Simulation summary

- w-GaN:Cr with Cr at 16.7% of cation sites, stress-free, one quasi-random Ga40Cr8N48 cell, lowest unconstrained path found for polarization reversal in 48 formula units: LDA (remark: not checked against measurements) energy barrier to polarisation reversal, ΔEb 117.0 meV per formula unit